DFT results

formula, space group, method, result
Li2NbSbO6, "R-3, No. 148", HSE06, calculated band gap 4.53 eV
TiSi2C3, "P3m1, No. 156", PBEsol, lowest optical phonon at the zone centre (negative if imaginary) 53.77 cm⁻¹